Calculated properties

According to PBEsol, tetragonal Fe13CoIr2 (P4/mmm) has a bulk elastic modulus of 204 GPa.

At the HSE06 level, NaVO2F2 (P21) shows an a-axis lattice constant of 6.466 Å, a b lattice parameter of 3.510 Å and a c of 7.251 Å.

According to mBEEF, Ir substituting for Pd in ZrPd2O6 (P-31m) (1 in 6) has a net spin magnetization integrated over the cell of 1 Bohr magnetons and a largest on-site spin moment of 0.634 Bohr magnetons.

At the HSEsol level, tetragonal Ca2BiAs (P4/mmm) shows a calculated bandgap of 0.00 eV.